First-principles data

Task: estimate the r2SCAN molecular dynamics result for the recoil ejection of O from the surface of monoclinic HfO2(-111) hydroxylated with 2.3 nm⁻² terminal OH and 2.3 nm⁻² bridging OH (O atom 1.75 Å below the topmost atom, with 3 O-Hf bonds to the surface, 10.97 eV recoil along the outward surface normal, 1.31 nm² cell, 0 K, single trajectory).
Answer: upward displacement of the O atom at 54.88 fs 3.54 Å and upward displacement of the O atom at 66.88 fs 4.01 Å